First-principles data

PET-OMAD-S (machine-learned potential) run on wurtzite zinc monosulfide (P6_3mc), hexagonal wurtzite as starting point finished: ΔE relative to P63mc (form 1) = 1.99 meV/atom